First-principles data

Formula & Symmetry & System & Functional & Remark & Result \\
\hline
tungsten vanadium boride (WVB$_2$) & No. 25 & on the lattice of WVC2 & DFT (PBE) & - & electronic density of states near the Fermi level (within about 0.2 eV) 0.875 states/eV per atom; Fermi velocity averaged over the Fermi surface 2.747 10⁵ m/s \\
titanium hafnium molybdenum carbide (Ti$_2$HfMoC$_4$) & No. 10 & +3.6% uniaxial strain along [001] & LAK & - & electronic density of states near the Fermi level (within about 0.2 eV) 0.372 states/eV per atom \\
LiAuSb & P4/nmm & -3% biaxial strain in the (100) plane & SCAN & - & electronic density of states near the Fermi level (within about 0.2 eV) 0.471 states/eV per atom \\
ruthenium cobalt nickel silicide (RuCoNiSi$_6$) & No. 44 & +1% biaxial strain in the (001) plane, other dimensions held & DFT (PBE) & - & electronic density of states near the Fermi level (within about 0.2 eV) 0.403 states/eV per atom; strain energy per atom 3.053 meV/atom; mean biaxial stress (tension positive) 3.449 GPa \\
LiZnSb & P4/nmm & +1.5% biaxial strain in the (100) plane & DFT (PBE) & doubtful & electronic density of states near the Fermi level (within about 0.2 eV) 0.077 states/eV per atom; mean biaxial stress (tension positive) 1.158 GPa \\
silicon carbide (SiC) & No. 8 & - & GFN1-xTB (tight binding) & - & electronic density of states near the Fermi level (within about 0.2 eV) 0.116 states/eV per atom \\
TiWS$_3$Se & No. 156 & +0.75% biaxial strain in the (0001) plane & GFN1-xTB (tight binding) & - & electronic density of states near the Fermi level (within about 0.2 eV) 0.435 states/eV per atom; strain energy per atom 1.167 meV/atom; mean biaxial stress (tension positive) 1.440 GPa \\
HgSbSe2 & P3m1 & - & DFT (PBE) & - & electronic density of states near the Fermi level (within about 0.2 eV) 0.626 states/eV per atom; Fermi velocity averaged over the Fermi surface 2.602 10⁵ m/s \\
intermetallic HfAl & No. 187 & - & DFT (PBE) & - & electronic density of states near the Fermi level (within about 0.2 eV) 1.121 states/eV per atom; Fermi velocity averaged over the Fermi surface 3.637 10⁵ m/s \\
In$_2$PSb & No. 8 & -0.5% biaxial strain in the (001) plane & DFT-LDA & - & electronic density of states near the Fermi level (within about 0.2 eV) 0.407 states/eV per atom; strain energy per atom 0.374 meV/atom; mean biaxial stress (tension positive) -0.543 GPa \\
tungsten carbide (WC) & No. 186 & +1% biaxial strain in the (0001) plane & r2SCAN meta-GGA & doubtful & electronic density of states near the Fermi level (within about 0.2 eV) 0.385 states/eV per atom \\
intermetallic Ni$_3$AuSn$_2$ & No. 164 & - & revPBE & - & electronic density of states near the Fermi level (within about 0.2 eV) 0.433 states/eV per atom \\
TaSiGe$_2$ & No. 115 & - & r2SCAN+SOC & - & electronic density of states near the Fermi level (within about 0.2 eV) 0.723 states/eV per atom; Fermi velocity averaged over the Fermi surface 3.357 10⁵ m/s \\
rock-salt lanthanum monotelluride & - & - & AM05 & - & electronic density of states near the Fermi level (within about 0.2 eV) 0.702 states/eV per atom; Fermi velocity averaged over the Fermi surface 6.284 10⁵ m/s \\
Zr2CSi & R-3m & at 2 GPa & PBE+rVV10L & - & electronic density of states near the Fermi level (within about 0.2 eV) 0.344 states/eV per atom \\
MnFe4Co3 & Cmm2 & -1.5% biaxial strain in the (001) plane & DFT (PBE) & - & electronic density of states near the Fermi level (within about 0.2 eV) 1.037 states/eV per atom; spin polarization near the Fermi level -11.81 %; maximum site-projected spin moment 2.547 μ_B; mean biaxial stress (tension positive) -5.810 GPa \\